First-principles data

Task: estimate the PBEsol on r2SCAN geometries result for the Pd(N) defect in WN (tungsten nitride) (Pm-3m, No. 221) (rich limits set by the pure elements or spontaneous vacancies, ignoring other compounds) (remark: not checked against measurements).
Answer: solution energy (W-rich, Pd from bulk Pd) 2.98 eV and solution energy (N-rich, Pd from bulk Pd) 4.08 eV

Task: estimate the r2SCAN+rVV10 result for the band of the B-O stretch of O bonded to B and Si (one mode per cell) at the reacting site after the step O-SiMe3* + BCl3 → O-BCl2* + SiMe3Cl (earlier: SiMe3(NMe2) binds at O-H and loses NMe2 as HNMe2) on Q³ α-cristobalite SiO2(101) surface (4.9 SiOH nm⁻²) (1.6 nm² cell) (remark: not checked against measurements; the product may have lower forms).
Answer: infrared intensity (per cell, field normal to the surface) 390 km/mol

Task: estimate the r2SCAN+rVV10 result for the band of the Mo-O stretch of O bonded to Mo (one mode per cell) at the reacting site before the step O-H* + O-MoO2Cl* → (O)2MoO2* + HCl (earlier: MoO2Cl2 binds at O-H and loses Cl as HCl) on hydroxylated (001) surface of monoclinic HfO2 with 7.6 bridging OH groups per nm² (1.1 nm² cell) (remark: such values missed their lab check in r2SCAN+rVV10).
Answer: harmonic wavenumber 993 cm-1 and harmonic wavenumber with D in place of H 993 cm-1

Task: estimate the ωB97X-D3(BJ) result for the protonolysis reaction HfF4(g) + HBr(g) → HfBrF3(g) + HF(g).
Answer: Hf-F distance (reacting bond in the first reactant) 1.90 Å, Hf-F Mayer bond order (reacting bond in the first reactant) 0.98, Hirshfeld charge on the Hf in the first reactant 1.07 e, H-Br distance (reacting bond in the second reactant) 1.42 Å and H-Br Mayer bond order (reacting bond in the second reactant) 0.99

Task: estimate the HSE result for the O(As) defect in ordered In0.25Al0.75As (P-43m, No. 215) (an ordered alloy) (remark: this method missed its lab check).
Answer: transition level above valence band (+1/-1) 1.06 eV and transition level below conduction band (+1/-1) 1.09 eV

Q: What does GGA-PBEsol give for a random distribution of S on the Ir sublattice of Ir (Fm-3m, No. 225) (2.9 per 100 lattice sites) (remark: not fully relaxed)?
A: The typical distance from S to the nearest S is 4.51 Å, the typical distance from S to the nearest Ir is 2.33 Å and the typical distance from Ir to the nearest Ir is 2.69 Å.

Q: What does PBEsol ΔSCF on r2SCAN geometries give for the (Al(Ga) + Li(Ga)) complex in wurtzite GaN (P6_3mc, No. 186) (charge -2, atom: N with 1 Al at 1.82 Å, 2 Ga at 1.88 to 1.89 Å and 1 Li at 2.05 Å, 1.8 Å from the defect) (remark: such values missed their lab check)?
A: The core-level N 1s binding-energy shift (relative to the perfect crystal) is -1.88 eV.

Task: estimate the r2SCAN+rVV10 result for the reaction Si-O + CH3OH → Si-OCH3 + H-O of one molecule with one Si-O bond in glassy phosphosilicate network of composition Si32P4O74 with 0.125 P atoms per Si (at one 1.63 Å bond picked for a low transition state, with the attacked Si bonded to 4 O, and the leaving O to 1 P and 1 Si at an angle of 155° to the bond, with the molecule beside it, before it reacts) (remark: the glass is a bond-switching model).
Answer: distance from the attacked Si to the leaving O 1.72 Å, distance from the attacked Si to the molecule's O 2.01 Å, distance from the molecule's O to the transferred H 0.99 Å and distance from the leaving O to the transferred H 2.33 Å

Task: estimate the HSE06 on r2SCAN+rVV10 geometries result for wurtzite ZnO doped with Ce (4.17% of cation sites), charge-compensated by cation vacancies (4.17% of cation sites) (stress-free, one quasi-random Zn44Ce2O48 cell) (remark: this method missed its lab check).
Answer: calculated band gap (counting any defect levels) 2.72 eV

Q: What does DD-PBE0 on HSE06 geometries give for the (O(N) + V(B)) complex in h-BN (at the measured lattice, charge -1, spin 1/2, about C2v symmetry, nucleus: B with 3 N at 1.40 to 1.49 Å, 1.4 Å from the atom with the most spin, mean of 2 alike)?
A: The isotropic ¹¹B hyperfine coupling a is 9.17 MHz, the axial ¹¹B hyperfine coupling b (A∥ = a + 2b) is 5.25 MHz, the quadrupole coupling eQVzz/h of ¹¹B is 3.43 MHz and the net spin on the atom (in its Voronoi cell) is 0.011 electrons.

Q: What does DD-PBE0 on HSE06 geometries give for the (Si(Ge) + H(i)) complex in Ge-I (at the measured lattice, charge 0, spin 1/2, about C3v symmetry, nucleus: Ge with 4 Ge at 2.43 to 2.45 Å, 6.65 Å from the atom with the most spin, mean of 3 alike) (remark: this charge is never the stable one; probably depends on the cell's size)?
A: The net spin on the atom (in its Voronoi cell) is 0.009 electrons.

Task: estimate the ωB97M-V/C-PCM//B3LYP-D4 result for the nucleophilic cleavage by F⁻ of the Si–N bond in the Si(NH2)3-NH2 cluster model of Si3N4 in aqueous media (6 further explicit waters, etchant at 1 mol/L, associative path) (remark: this method missed its lab check; the change with temperature is unreliable; ωB97M-V's Si-N barriers are far below those from measured etch rates).
Answer: log10 of the Eyring rate per bond in s⁻¹ (80 °C, 1 mol/L of etchant) 2.4

Q: What does rev-vdW-DF2 give for the transition state for diffusion of N into the Ni/Si-terminated NiSi(010) surface (axes b < a < c, the most weakly bound atom of an adsorbed layer of 10.4 N atoms/nm² (6 per cell), with the others left on the surface, between its most stable site on the surface and that up to 2.15 Å deep) (remark: the saddle leads to a state with a displaced host atom)?
A: The largest displacement of a host atom (in the cell, from all its N atoms together) is 1.83 Å and the strain energy of the host lattice (in the cell, from all its N atoms together) is 5.16 eV.

Q: What does rev-vdW-DF2 give for the reaction TaBr* → Ta* + Br* on Al-terminated Al3Ta(110) precovered with 17.9 Ta per nm² (1.4 nm² cell) (remark: this method missed its lab check on clean surfaces' barriers)?
A: The activation barrier from the adsorbed reactant is 0.06 eV, the reverse activation barrier from the separately adsorbed products is 0.32 eV and the energy of the transition state less that on the clean surface, both relative to the gas is -3.12 eV.

Q: What does r2SCAN-D4//ωB97X-D3(BJ) give for the gas-phase protolysis Rh(acac)(cod) + (CH3)3CNH2 → Rh((CH3)3CNH)(cod) + Hacac (Hacac: acetylacetone (enol), acac: acetylacetonate, cod: 1,5-cyclooctadiene) (remark: the same calculation in ωB97M-V missed its lab check on transition metals' reaction enthalpies)?
A: The reaction enthalpy at 298 K is 146.7 kJ/mol.

Q: What does PBEsol on r2SCAN geometries give for tin in place of an palladium atom in amorphous Pd80Si20 (mean over sites) (remark: not checked against measurements; a learned potential made the glass; some hops differ from the host atom's; sites were chosen for an easy hop of the host's atom)?
A: The binding energy to a neighbouring Pd vacancy (positive if they attract) is 0.24 eV.

Task: estimate the r²SCAN result for an In atom (bonded to 6 O; 3.53 Å from the defect) at interstitial H (charge -1; as H on metal; nearest metals Zn at 1.6 Å, In at 1.9 Å, Zn at 2.5 Å, Ga at 3.5 Å and Ga at 3.5 Å) in amorphous InGaZnO4 (remark: not checked against measurements; a learned potential made the glass; usually not the lowest form at this charge; without the cell's charged background, about 0.2 eV higher per unit of positive charge; with the core hole its sign may differ).
Answer: initial-state In 1s binding-energy shift (relative to its element's mean in the defect-free film) -0.02 eV and initial-state In 1s binding-energy shift (relative to the same atom without the defect) -0.03 eV

Q: What does GGA-PBEsol give for polar orthorhombic (Pca21) ZrO2 with N on 1.56% of the anion sites and Cl on 1.56% of the anion sites (stress-free, Zr32O62NCl cell) (remark: not checked against measurements)?
A: The mean optical permittivity is 5.61.

Task: estimate the r²SCAN result for the (F(O) + Sb(Ge)) complex in rutile GeO2 (P4_2/mnm, No. 136) (charge 0, atom: O with 2 Ge at 1.82 to 1.86 Å and 1 Sb at 2.05 Å, 2.1 Å from the defect).
Answer: Bader charge of O (ground state) -1.32 e and change in the Bader charge of O (from the perfect crystal) -0.03 e

Q: What does optB86b-vdW on r2SCAN geometries give for vacancy-assisted yttrium migration in Mo3Si (molybdenum silicide) (Pm-3n, No. 223) (on Mo's site, paired with a vacancy of Mo, rich limits set by the pure elements or spontaneous vacancies, ignoring other compounds) (remark: the same calculation in r2SCAN missed its lab check; diffusion in real samples may be far faster)?
A: The activation energy of diffusion with equilibrium vacancies (Mo-rich) is 4.74 eV and the activation energy of diffusion with equilibrium vacancies (Si-rich) is 4.33 eV.

Task: estimate the RPBE//rev-vdW-DF2 result for the reaction TiCpCl3* → Ti(cyclo[CCHCHCHCH])Cl3* + H* on Al-terminated Al3Ti(110) precovered with 17.1 H per nm² (1.4 nm² cell) (remark: the surface itself rearranges; the layer rearranges into a higher form than its reference, and a lower one may exist; the search may have missed a lower arrangement of the layer; any barrier to entering the layer is left out).
Answer: energy of the transition state relative to the gas-phase reactant 1.59 eV

Q: What does PBE0-D3(BJ)/SMD//B3LYP-D4 give for the aqueous cleavage of the Ge-Si bond of Ge(OH)-Si at a corner of a ten-atom cage cut from silicon and capped with H, as on a (111) face, with Si elsewhere (a cluster model of SiGe) by OH⁻ (3 further explicit waters, etchant at 1 mol/L, associative path) (remark: this method missed its lab check; no saddle was found, so a constrained structure stands in for it)?
A: The Gibbs energy of the second transition state relative to the separated reactants (Ge-Si breaks, 25 °C) is 80.4 kJ/mol.

Q: What does CCSD(T)//ωB97X-D3(BJ) give for the gas-phase protolysis HfCl4 + CH3CH(CH3)OH → Hf(CH3CH(CH3)O)Cl3 + HCl (remark: the same calculation in ωB97M-V missed its lab check on activation energies; its basis overbinds saddles with such heavy atoms, so the barrier is probably too low)?
A: The activation enthalpy at 298 K (from separated reactants, singlet path) is -12.1 kJ/mol.

Q: What does rev-vdW-DF2 give for HCOOH* dissociation to COOH* + H* on CO/Ru(0001) with 5.9 CO species/nm² (1.02 nm² cell) (remark: the barrier may be too high, as the path starts above the reactants' lowest state)?
A: The C-H distance in the transition state (breaking bond) is 1.40 Å, the magnitude of the transition state's imaginary frequency (rigid slab) is 450 cm-1, the net Bader charge on the adsorbate in the transition state is -0.45 e and the zero-point correction to the forward barrier is -0.16 eV.

Task: estimate the r2SCAN on HSE06 geometries result for the (Cl(O) + F(i)) complex in m-ZrO2 (charge -1, spin 1/2, on the O site with 3 Zr at a mean 2.09 Å, about C1 symmetry, nucleus: Zr with 7 O at 2.04 to 2.35 Å and 1 Cl at 3.26 Å, 4.01 Å from the atom with the most spin) (remark: not checked against measurements; the sign means little, as η is near 1).
Answer: quadrupole coupling eQVzz/h of ⁹¹Zr 28.1 MHz

Task: estimate the rev-vdW-DF2 result for SiI adsorbed on Si-terminated TaSi2(10-12) precovered with 15.7 Si per nm² (1.53 nm² cell) (remark: the surface itself rearranges; the layer rearranges into a lower form than its reference; the layer is metastable).
Answer: shortest bond from adsorbate Si to surface Si 2.35 Å and Si-I bond length within the adsorbate 2.48 Å

Task: estimate the r2SCAN with HSE06 band edges result for the Sb(Al) defect in ordered In0.25Al0.75P (P-43m, No. 215) (an ordered alloy, in the growth that favours it most, with chemical potentials relative to the elements of 0 eV for Sb and -1.49 eV for Al) (remark: not checked against measurements).
Answer: formation energy with Fermi level at valence band top (charge +2) -0.69 eV, formation energy with Fermi level at valence band top (charge +1) 0.39 eV, formation energy with Fermi level at valence band top (charge 0) 1.94 eV, formation energy with Fermi level at valence band top (charge -1) 4.30 eV and formation energy with Fermi level in mid gap 1.59 eV

Q: What does PBEsol on rescaled r2SCAN geometries give for a suspended (101)-oriented film, 1.12 nm in thickness, of CuAl2 intermetallic (I4/mcm, No. 140) (18 atomic layers, both faces Al-terminated and cut 0.34 Å above the next Cu layer, with 4.3 F atoms/nm² adsorbed in an ordered layer on the top face, 300 K, current along [1-1-1]) (remark: not checked against measurements)?
A: The ballistic conductance per width (Fermi level shifted by -0.2 eV) is 7.96 G₀/nm, the ballistic conductance per width (Fermi level shifted by -0.1 eV) is 7.38 G₀/nm, the ballistic conductance per width (Fermi level shifted by +0.1 eV) is 6.68 G₀/nm and the ballistic conductance per width (Fermi level shifted by +0.2 eV) is 6.73 G₀/nm.

Task: estimate the r²SCAN result for the Si-doped Σ27(115)[1-10] STGB in fcc Cu (substituting for Cu 1.4 Å from the boundary plane, one solute atom per 1.00 nm²) (remark: this method missed its lab check).
Answer: segregation energy from a substitutional site in bulk Cu (negative if bound) -0.09 eV

Q: What does HSE give for O interstitial in amorphous In-Zn-O (In:Zn = 2:1) (remark: a learned potential made the glass; not checked against measurements, and a related check on crystals missed)?
A: The standard deviation over sites of the transition level (0/-2) is 0.18 eV.

Task: estimate the r2SCAN+rVV10 result for a single Sb adatom at a B step (with a triangular microfacet) of Hf(0001) (remark: not checked against measurements; the slab's magnetism may be an artefact).
Answer: adsorption energy at the step's foot, from the free atom (negative if bound) -5.418 eV

Q: What does rev-vdW-DF2 give for the reaction SiH2I2* → SiH2I* + I* on Si-terminated IrSi(011) (axes b < a < c) precovered with 4.4 PF3 per nm² (1.57 nm² cell) (remark: this method missed its lab check on clean surfaces' barriers; an adsorbed state may be short-lived)?
A: The reverse activation barrier from the separately adsorbed products is 1.46 eV.